Crystal & Space group & Method & Remark & ΔH$_{f}$ [eV per atom] \\
\hline
RbAg3Se2 & C2/m & r²SCAN+SOC & doubtful: it includes the strain energy of another functional's geometry & -0.5 \\